DFT results

Calculations on a surface W atom (bonded to 10 W, and to Cl and Al of the adsorbate; 0.1 Å above the adsorbate-free surface's top heavy atom; one of 2 alike) beside reacted AlCl3 (split into AlCl (on W) and 2 × Cl (on W)) on adsorbate-free W (110) facet (at a coverage of 0.88/nm²) with r2SCAN ΔSCF on r2SCAN+rVV10 geometries (remark: its lab check passed, but had no case like this; other products may be lower) yield a binding energy of the W 4f7/2 photoemission line (zero at the Fermi level, calibrated using one measured line) of 31.14 eV, a ΔBE(W 4f7/2) vs. the substrate peak of -0.25 eV, a W 4f7/2 BE shift from the substrate line (initial-state part only) of -0.13 eV and a ΔBE_final(W 4f7/2) vs. substrate peak of -0.12 eV.